Simulation summary

DFT-HSE06 predicts that CuGa3P2S2 (space group P-4m2) (at the lattice parameters of CuIn3P2S2) has a calculated electronic band gap of 0.92 eV.